Crystal; Case; Functional; Remark; Result
isolated neutral B–Tl diatomic system; lowest electronic state found, relative to the separated-atom limit; scalar-relativistic r2SCAN; not checked against measurements; "interatomic potential energy U(r) at r = 0.2 Å 6433.2 eV; interatomic potential energy U(r) at r = 0.25 Å 3989.5 eV; interatomic potential energy U(r) at r = 0.3 Å 2630.0 eV; interatomic potential energy U(r) at r = 0.35 Å 1789.6 eV; interatomic potential energy U(r) at r = 0.4 Å 1254.9 eV; interatomic potential energy U(r) at r = 0.45 Å 907.7 eV"
isolated neutral C–Ru diatomic system; lowest electronic state found, relative to the separated-atom limit; scalar-relativistic LDA; not checked against measurements; "interatomic potential energy U(r) at r = 0.45 Å 731.9 eV; interatomic potential energy U(r) at r = 0.5 Å 541.0 eV; interatomic potential energy U(r) at r = 0.6 Å 306.1 eV; interatomic potential energy U(r) at r = 0.7 Å 172.5 eV; interatomic potential energy U(r) at r = 0.8 Å 93.31 eV; interatomic potential energy U(r) at r = 0.9 Å 48.06 eV"